formula  system  functional  remark  bond dissociation energy at 0 K [eV]
gas-phase dissociation MoF5(hmds) → MoF4(hmds) + F  hmds: bis(trimethylsilyl)amido  B2GP-PLYP-D3(BJ)//ωB97X-D3(BJ)  not checked against measurements  3.44